Simulation summary

Task: estimate the PBEsol result for Bi4Se3Te3 (space group Pm).
Answer: formation enthalpy -0.25 eV/atom

Q: What does PET-OMat-S (machine-learned potential) give for NiPtSi2 (space group Pm)?
A: The formation enthalpy is -0.56 eV/atom.

Task: estimate the PBEsol result for InScN2 (space group Cm).
Answer: formation enthalpy -0.87 eV/atom

Q: What does PBE give for V3Nb2HfN6 (space group P3m1)?
A: The formation enthalpy is -1.11 eV/atom.

Task: estimate the PBEsol result for RhNb3 (space group Pm-3n).
Answer: formation enthalpy -0.28 eV/atom

Task: estimate the PET-OMat-S (machine-learned potential) result for Na6NAs (space group P-6m2).
Answer: formation enthalpy -0.01 eV/atom

Q: What does vdW-DF-cx give for Ti3Zr3Hf2N8 (space group P2/m)?
A: The formation enthalpy is -2.16 eV/atom.

Task: estimate the PBE+D3(BJ) result for PtZrS2Se2 (space group P-3m1).
Answer: formation enthalpy -0.95 eV/atom

Q: What does rev-vdW-DF2 give for Sb4Se3Te3 (space group C2/m)?
A: The formation enthalpy is -0.18 eV/atom.

Q: What does LDA give for BiMn2SbO6 (space group R3) (remark: doubtful: it includes the strain energy of another functional's geometry)?
A: The formation enthalpy is -1.58 eV/atom.

Q: What does PBEsol give for BaSrTi2O6 (BST50) (space group I4mm)?
A: The formation enthalpy is -3.20 eV/atom.

Q: What does AM05 give for FeMnAs (space group P-62m) (remark: doubtful: it includes the strain energy of another functional's geometry)?
A: The formation enthalpy is -0.17 eV/atom.